Computed values

Q: What does transition-state theory on r2SCAN+rVV10 give for Si2Cl6 adsorbed on a full inhibitor layer of (dimethylamino)trimethylsilane (bound by SiMe3(NMe2) + H* → SiC3H9* + C2H7N; 2.8 per nm²), less one molecule per cell, on OH-terminated amorphous SiO2 (4.1 OH nm⁻²) (slab cell with a surface area of 1.45 nm²) (remark: not checked against measurements; one patch of a glass that a learned potential made; the slab has a lower form; with estimated vibrations)?
A: The log10 of the rate coefficient for molecular desorption in s⁻¹ at 250 °C is 12.8.